## CaF4Pd (space group I-4m2)
DFT-r2SCAN results
formation energy: -2.70 eV per atom

## MgNiO4Rh (space group Imma)
r2SCAN+U results
formation energy: -1.63 eV per atom

## Ba4Ga3Zn (space group Pmm2)
DFT-r2SCAN results
magnetic moment: 0.11 μB per atom

## C4H4N2NiO10V4 (space group Cmcm)
r2SCAN+rVV10 results
other spins edge below the valence band top: 1.76 eV
other spins edge above the conduction band bottom: 0.18 eV